First-principles data

ωB97X-D3(BJ) gives the reactant-side complex (gas-phase ligand exchange, Ga(CH$_3$)F$_2$ + Al(CH$_3$)$_3$ → Ga(CH$_3$)$_2$F + Al(CH$_3$)$_2$F) (in the singlet electronic state) a scissile Ga–F bond distance of 1.77 Å, a Mayer bond order of the reaction's scissile Ga–F bond of 0.97, a scissile Al–C bond distance of 2.20 Å, a Mayer bond order of the reaction's scissile Al–C bond of 0.54, a Ga–C separation for the bond created by the reaction of 2.08 Å and a Ga-C Mayer bond order (bond formed by the reaction) of 0.62. ωB97X-D3(BJ) gives the product complex (PC) for GaF$_2$I + HI → GaFI$_2$ + HF (protolysis, gas phase) (in the singlet electronic state) a scissile Ga–F bond distance of 2.23 Å, a Mayer bond order of the reaction's scissile Ga–F bond of 0.24, a scissile H–I bond distance of 2.83 Å, a Mayer bond order of the reaction's scissile H–I bond of 0.06, a Ga–I separation for the bond created by the reaction of 2.47 Å and a Ga-I Mayer bond order (bond formed by the reaction) of 1.04.